Calculated properties

We ran transition-state theory on r²SCAN+rVV10 on the reaction Si-O + H2O → Si-OH + H-O of one molecule with one Si-O bond in fluorosilicate glass (SiOF) with 7% F (modelled as Si36F8O68) (at one 1.63 Å bond picked for a low transition state and for a low product, with the attacked Si bonded to 4 O, and the leaving O to 2 Si at an angle of 123° to the bond) (remark: not checked against measurements; the glass is a bond-switching model; no tunnelling or back reaction) and found that its log10 of the prefactor in s⁻¹ (including the zero-point term, 25 °C) is 13.5, its log10 of the rate constant in s⁻¹ (once the molecule is beside the bond, 400 °C) is 5.9, its log10 of the rate per bond in s⁻¹ (in equilibrium with the gas at 1 bar, 400 °C) is 1.3, its log10 of the prefactor in s⁻¹ (including the zero-point term, 400 °C) is 12.5, its log10 of the rate constant in s⁻¹ (once the molecule is beside the bond, 900 °C) is 8.4 and its log10 of the rate per bond in s⁻¹ (in equilibrium with the gas at 1 bar, 900 °C) is 2.9.
We ran transition-state theory on r²SCAN+rVV10 on the reaction Si-O + NH3 → Si-NH2 + H-O of one molecule with one Si-O bond in amorphous Si28B6P4O75 (BPSG, 3 B : 2 P : 14 Si) (a single typical 1.61 Å bond between the attacked Si (bound to 4 O) and the leaving O (bound to 2 Si, bond angle 139°)) (remark: not checked against measurements; the glass is a bond-switching model; a higher saddle may lie on the way; no tunnelling or back reaction) and found that its log10 of the prefactor in s⁻¹ (including the zero-point term, 900 °C) is 12.4.
We ran transition-state theory on r²SCAN+rVV10 on the reaction Si-O + HF → Si-F + H-O of one molecule with one Si-O bond in Si27C18O45H54 model of porous organosilicate glass (SiCOH) with two methyls for every three silicon atoms (site selected for a low-energy activated complex, Si–O distance 1.62 Å, first shell of 3 O and 1 C for the attacked Si and 2 Si for the leaving O, Si–O–Si = 136°) (remark: not checked against measurements; the glass is a bond-switching model; the highest of 2 saddles; no tunnelling or back reaction) and found that its log10 of the prefactor in s⁻¹ (including the zero-point term, 25 °C) is 12.8, its log10 of the rate constant in s⁻¹ (once the molecule is beside the bond, 400 °C) is 4.0, its log10 of the rate per bond in s⁻¹ (in equilibrium with the gas at 1 bar, 400 °C) is 0.7, its log10 of the prefactor in s⁻¹ (including the zero-point term, 400 °C) is 12.3, its log10 of the rate constant in s⁻¹ (once the molecule is beside the bond, 900 °C) is 7.4 and its log10 of the rate per bond in s⁻¹ (in equilibrium with the gas at 1 bar, 900 °C) is 2.7.
We ran transition-state theory on r²SCAN+rVV10 on the reaction Si-C + HF → Si-F + H-C of one molecule with one Si-C bond in Si32C16O48H32 supercell representing OSG (SiCOH) with one CH2 bridge per three oxygen bridges (a single typical 1.85 Å bond between the attacked Si (bound to 2 O, 2 C) and the leaving C (bound to 2 H, 2 Si, angles to the bond 105°, 109°, 118°)) (remark: not checked against measurements; the glass is a bond-switching model; no tunnelling or back reaction) and found that its log10 of the prefactor in s⁻¹ (including the zero-point term, 25 °C) is 14.0, its log10 of the rate constant in s⁻¹ (once the molecule is beside the bond, 400 °C) is -2.4, its log10 of the rate per bond in s⁻¹ (in equilibrium with the gas at 1 bar, 400 °C) is -5.3, its log10 of the prefactor in s⁻¹ (including the zero-point term, 400 °C) is 13.0, its log10 of the rate constant in s⁻¹ (once the molecule is beside the bond, 900 °C) is 3.9 and its log10 of the rate per bond in s⁻¹ (in equilibrium with the gas at 1 bar, 900 °C) is -0.5.
When the reaction Ta-O + NH3 → Ta-NH2 + H-O of one molecule with one Ta-O bond in amorphous Ta2O5 (at one 2.02 Å bond picked as typical, with the attacked Ta bonded to 6 O, and the leaving O to 2 Ta at an angle of 167° to the bond) is calculated with transition-state theory on r²SCAN+rVV10 (remark: not checked against measurements; a learned potential made the glass; other bonds change too; includes the molecule's move from another atom, where it may react more easily; rough, as the saddle's unstable mode wasn't resolved; the attacked bond doesn't fully break; a higher saddle may lie on the way; no tunnelling or back reaction), the log10 of the prefactor in s⁻¹ (including the zero-point term, 25 °C) is 13.9, the log10 of the prefactor in s⁻¹ (including the zero-point term, 400 °C) is 13.2 and the log10 of the prefactor in s⁻¹ (including the zero-point term, 900 °C) is 13.0.
We ran transition-state theory on r²SCAN+rVV10 on the reaction Si-H + H2O → Si-OH + H2 of one molecule with one Si-H bond in silicon-rich hydrogenated amorphous silicon nitride (SiN:H) with 13% H (modelled as Si52N56H16) (at one 1.48 Å bond picked as typical, with the attacked Si bonded to 1 H and 3 N, and the leaving H to 1 Si) (remark: not checked against measurements; the glass is a bond-switching model; no tunnelling or back reaction) and found that its log10 of the prefactor in s⁻¹ (including the zero-point term, 900 °C) is 11.4.
When the reaction Zr-O + H2 → Zr-H + H-O of one molecule with one Zr-O bond in a-ZrO2 (one bond chosen as representative, 2.13 Å long, coordination 6 O at the attacked Zr and 3 Zr at the leaving O, angles to the bond at that O 110° and 143°) is calculated with transition-state theory on r²SCAN+rVV10 (remark: not checked against measurements; a learned potential made the glass; other bonds change too; the attacked bond doesn't fully break; no tunnelling or back reaction), the log10 of the prefactor in s⁻¹ (including the zero-point term, 25 °C) is 13.8, the log10 of the prefactor in s⁻¹ (including the zero-point term, 400 °C) is 13.2 and the log10 of the prefactor in s⁻¹ (including the zero-point term, 900 °C) is 13.0.
We ran transition-state theory on r²SCAN+rVV10 on the reaction Si-N + HF → Si-F + H-N of one molecule with one Si-N bond in amorphous Si4O5N2 (at one 1.73 Å bond picked as typical, with the attacked Si bonded to 2 O and 2 N, and the leaving N to 3 Si at angles of 107° and 129° to the bond) (remark: not checked against measurements; a learned potential made the glass; the attacked bond doesn't fully break; no tunnelling or back reaction) and found that its log10 of the prefactor in s⁻¹ (including the zero-point term, 25 °C) is 13.4, its log10 of the rate constant in s⁻¹ (once the molecule is beside the bond, 400 °C) is 2.7, its log10 of the rate per bond in s⁻¹ (in equilibrium with the gas at 1 bar, 400 °C) is -1.0, its log10 of the prefactor in s⁻¹ (including the zero-point term, 400 °C) is 12.6, its log10 of the rate constant in s⁻¹ (once the molecule is beside the bond, 900 °C) is 6.6 and its log10 of the rate per bond in s⁻¹ (in equilibrium with the gas at 1 bar, 900 °C) is 1.8.
When the reaction Si-OH + H2O → Si-OH + H2O of one molecule with one Si-OH bond in a-SiO2 (1 OH per 6 Si, Si36O75H6 supercell) (at a representative 1.6 Å Si–O bond, with the attacked Si coordinated by 4 O, and the leaving O by 1 H and 1 Si at 126° to that bond) is calculated with transition-state theory on r²SCAN+rVV10 (remark: not checked against measurements; the glass is a bond-switching model; other bonds change too; includes the molecule's move from another atom, where it may react more easily; no tunnelling or back reaction), the log10 of the prefactor in s⁻¹ (including the zero-point term, 25 °C) is 14.9, the log10 of the rate constant in s⁻¹ (once the molecule is beside the bond, 400 °C) is 7.6, the log10 of the prefactor in s⁻¹ (including the zero-point term, 400 °C) is 14.0, the log10 of the rate constant in s⁻¹ (once the molecule is beside the bond, 900 °C) is 10.0 and the log10 of the prefactor in s⁻¹ (including the zero-point term, 900 °C) is 13.7.
When the reaction Si-Si + H2 → Si-H + H-Si of one molecule with one Si-Si bond in hydrogenated amorphous silicon carbide (SiC:H) with 42% H (modelled as Si40C44H60) (at one 2.4 Å bond picked for a low transition state, with the attacked Si bonded to 3 C and 1 Si, and the leaving Si to 3 C and 1 Si at angles of 96°, 101° and 118° to the bond) is calculated with transition-state theory on r²SCAN+rVV10 (remark: not checked against measurements; the glass is a bond-switching model; other bonds change too; the highest of 2 saddles; no tunnelling or back reaction), the log10 of the prefactor in s⁻¹ (including the zero-point term, 900 °C) is 9.5.
We ran transition-state theory on r²SCAN+rVV10 on the reaction Si-N + H2 → Si-H + H-N of one molecule with one Si-N bond in a-Si3N4 (one bond chosen as representative, 1.74 Å long, coordination 4 N at the attacked Si and 3 Si at the leaving N, angles to the bond at that N 93° and 145°) (remark: not checked against measurements; a learned potential made the glass; other bonds change too; the attacked bond doesn't fully break; no tunnelling or back reaction) and found that its log10 of the prefactor in s⁻¹ (including the zero-point term, 25 °C) is 14.0, its log10 of the rate constant in s⁻¹ (once the molecule is beside the bond, 400 °C) is 4.8, its log10 of the rate per bond in s⁻¹ (in equilibrium with the gas at 1 bar, 400 °C) is -12.3, its log10 of the prefactor in s⁻¹ (including the zero-point term, 400 °C) is 13.4, its log10 of the rate constant in s⁻¹ (once the molecule is beside the bond, 900 °C) is 8.2 and its log10 of the rate per bond in s⁻¹ (in equilibrium with the gas at 1 bar, 900 °C) is -4.4.
We ran transition-state theory on r²SCAN+rVV10 on the reaction B-N + HF → B-F + H-N of one molecule with one B-N bond in amorphous SiBCN containing 8 atomic percent hydrogen (modeled as Si28B24N54C8H10) (one bond chosen as representative, 1.43 Å long, coordination 3 N at the attacked B and 3 B at the leaving N, angles to the bond at that N 111° and 123°) (remark: not checked against measurements; the glass is a bond-switching model; the attacked bond doesn't fully break; no tunnelling or back reaction) and found that its log10 of the prefactor in s⁻¹ (including the zero-point term, 25 °C) is 13.5, its log10 of the prefactor in s⁻¹ (including the zero-point term, 400 °C) is 12.7 and its log10 of the prefactor in s⁻¹ (including the zero-point term, 900 °C) is 12.5.
When the reaction Si-Si + HF → Si-F + H-Si of one molecule with one Si-Si bond in amorphous Si40O70 (SiOₓ, x = 1.75) (at one 2.35 Å bond picked for a low product, with the attacked Si bonded to 3 O and 1 Si, and the leaving Si to 3 O and 1 Si at angles of 106°, 111° and 113° to the bond) is calculated with transition-state theory on r²SCAN+rVV10 (remark: not checked against measurements; the glass is a bond-switching model; other bonds change too; no tunnelling or back reaction), the log10 of the prefactor in s⁻¹ (including the zero-point term, 25 °C) is 13.6, the log10 of the rate constant in s⁻¹ (once the molecule is beside the bond, 400 °C) is 0.2, the log10 of the rate per bond in s⁻¹ (in equilibrium with the gas at 1 bar, 400 °C) is -2.8, the log10 of the prefactor in s⁻¹ (including the zero-point term, 400 °C) is 12.7, the log10 of the rate constant in s⁻¹ (once the molecule is beside the bond, 900 °C) is 5.2 and the log10 of the rate per bond in s⁻¹ (in equilibrium with the gas at 1 bar, 900 °C) is 0.9.
When the reaction Si-O + H2 → Si-H + H-O of one molecule with one Si-O bond in a-Si2N2O (for one reaction site picked to give a low-energy product, where O joining 2 Si at 89° is displaced from Si bonded to 3 O and 1 N, breaking a 1.68 Å bond) is calculated with transition-state theory on r²SCAN+rVV10 (remark: not checked against measurements; a learned potential made the glass; no tunnelling or back reaction), the log10 of the prefactor in s⁻¹ (including the zero-point term, 900 °C) is 12.4.
When the reaction Si-C + HBr → Si-Br + H-C of one molecule with one Si-C bond in a-SiCN:H with 39 at.% H (modeled as Si36N22C28H54) (a single typical 1.87 Å bond between the attacked Si (bound to 1 N, 3 C) and the leaving C (bound to 2 H, 2 Si, angles to the bond 105°, 113°, 117°)) is calculated with transition-state theory on r²SCAN+rVV10 (remark: not checked against measurements; the glass is a bond-switching model; other bonds change too; the highest of 2 saddles; no tunnelling or back reaction), the log10 of the prefactor in s⁻¹ (including the zero-point term, 25 °C) is 10.4, the log10 of the rate constant in s⁻¹ (once the molecule is beside the bond, 400 °C) is -6.7, the log10 of the rate per bond in s⁻¹ (in equilibrium with the gas at 1 bar, 400 °C) is -10.0, the log10 of the prefactor in s⁻¹ (including the zero-point term, 400 °C) is 11.1, the log10 of the rate constant in s⁻¹ (once the molecule is beside the bond, 900 °C) is 1.0 and the log10 of the rate per bond in s⁻¹ (in equilibrium with the gas at 1 bar, 900 °C) is -3.4.
We ran transition-state theory on r²SCAN+rVV10 on the reaction Si-O + HF → Si-F + H-O of one molecule with one Si-O bond in densified vitreous SiO2 (attack on the Si of an SiO4 unit at one 1.65 Å bond chosen for a low saddle point, leaving O shared by 2 Si with a bridging angle of 124°) (remark: not checked against measurements; the glass is a bond-switching model; no tunnelling or back reaction) and found that its log10 of the prefactor in s⁻¹ (including the zero-point term, 25 °C) is 14.0, its log10 of the rate constant in s⁻¹ (once the molecule is beside the bond, 400 °C) is 10.5, its log10 of the rate per bond in s⁻¹ (in equilibrium with the gas at 1 bar, 400 °C) is 3.1, its log10 of the prefactor in s⁻¹ (including the zero-point term, 400 °C) is 13.5, its log10 of the rate constant in s⁻¹ (once the molecule is beside the bond, 900 °C) is 11.7 and its log10 of the rate per bond in s⁻¹ (in equilibrium with the gas at 1 bar, 900 °C) is 4.1.